Simulation summary

Ce3In4Ge (space group #140) by r²SCAN+rVV10 (remark: the magnetic order is undecided) → magnetic moment per atom 0.12 Bohr magnetons per atom